At the r2SCAN meta-GGA level, the Σ77 (645)[11-2] symmetric tilt grain boundary in CsCl-type NiAl (remark: not checked against measurements; a lower structure may exist; the cut leaves faces that lie above the crystal's plain ones; may depend on the cell's size) shows an ideal work of separation of 3.60 J/m².

At the GGA-PBEsol level, the Ir/O/Ir sandwich with fcc (111) leads and an O coverage of 3.5 atoms/nm² (stacking from bottom to top, close-packed rows parallel, leads aligned) (remark: the same calculation in r2SCAN missed its lab check; an idealized interface) shows a work of separation W_sep at the weakest plane of 3.99 J/m².

At the GGA-PBEsol level, the Σ17 (530)[001] symmetric tilt grain boundary in diamond-cubic C (remark: not checked against measurements) shows an ideal work of separation of 8.35 J/m².

At the r2SCAN meta-GGA level, the (201) twin boundary of monoclinic HfO2 (remark: not checked against measurements; the cut leaves faces that lie above the crystal's plain ones) shows an ideal work of separation of 2.71 J/m².

According to r2SCAN meta-GGA, the Al-terminated θ-CuAl2(110) / 27.8 O atoms per nm² / Al2-terminated θ-CuAl2(110) junction (listed from the bottom up, close-packed rows parallel) (remark: this method missed its lab check; an idealized interface; the parted faces rebuild; it has moments that may be an artifact; a lower structure may exist) has a work of separation W_sep at the weakest plane of 1.92 J/m².

According to r2SCAN meta-GGA, the fcc Al grain boundary (Σ13, symmetric tilt, rotation axis [001], GB plane (320)) (remark: not checked against measurements) has an ideal work of separation of 1.71 J/m².

At the RPBE level, the Σ75 (7-51)[11-2] symmetric tilt grain boundary in bcc W (remark: not checked against measurements) shows an ideal work of separation of 4.28 J/m².

At the GGA-PBEsol level, the Σ3 (55-4)/(-1-18)[1-10] asymmetric tilt grain boundary in fcc Cu (remark: not checked against measurements) shows an ideal work of separation of 3.00 J/m².

According to r2SCAN meta-GGA, the (305)[010] symmetric tilt grain boundary in C11b WSi2 (remark: not checked against measurements; a lower structure may exist) has an ideal work of separation of 3.59 J/m².

According to r2SCAN meta-GGA, (20-25)[1-210] STGB in hcp Ru (remark: not checked against measurements) has an ideal work of separation of 5.14 J/m².

According to r2SCAN meta-GGA, the Σ9 (110)/(-7-78)[1-10] asymmetric tilt grain boundary in bcc Ta (remark: not checked against measurements; may depend on the cell's size) has an ideal work of separation of 4.14 J/m².

According to GGA-PBEsol, the Σ29 (520)[001] symmetric tilt grain boundary in fluorite NiSi2 (remark: not checked against measurements; a lower structure may exist; may depend on the cell's size) has an ideal work of separation of 2.25 J/m².

According to GGA-PBEsol, the Σ59 (7-13)[11-2] symmetric tilt grain boundary in rock-salt ZrN (remark: not checked against measurements) has an ideal work of separation of 2.30 J/m².

At the RPBE level, the twin boundary on (40-45) in WC-type TaN (remark: not checked against measurements; a lower structure may exist; the cut leaves faces that lie above the crystal's plain ones) shows an ideal work of separation of 3.76 J/m².

According to GGA-PBEsol, CSL Σ3 asymmetric tilt grain boundary (55-1)/(117), common axis [1-10], in fcc rhodium (remark: not checked against measurements) has an ideal work of separation of 4.68 J/m².

According to GGA-PBEsol, the twin boundary on (21-32) in AlB2-type TiB2 (remark: not checked against measurements) has an ideal work of separation of 4.49 J/m².